First-principles data

r2SCAN meta-GGA run on Cs4Ca3F10 in I4/mmm, no. 139 finished: energy above hull = 0.0 meV/atom, cohesive energy = 4.68 eV/atom, density = 4.18 g/cm³